Computed values

formula, space group, case, functional, remark, isotropic ²⁷Al hyperfine coupling a [MHz], axial ²⁷Al hyperfine coupling b (A∥ = a + 2b) [MHz]
wurtzite AlN, "P63mc, No. 186", "nitrogen-site oxygen, charge 0, spin 1/2, about Cs symmetry, nucleus: Al with 4 N at 1.87 to 1.91 Å, 3.11 Å from the atom with the most spin, mean of 2 alike", r2SCAN on HSE06 geometries, this charge is never the stable one; the isotropic part lacks core polarization, 31.0, 1.34
alpha-Al2O3, R-3c, "La on Al's site, charge +2, spin 1, about C1 symmetry, nucleus: Al with 6 O at 1.78 to 2.07 Å, 2.0 Å from the atom with the most spin, mean of 2 alike", DD-PBE0 on HSE06 geometries, the isotropic part lacks core polarization, -6.89, -0.28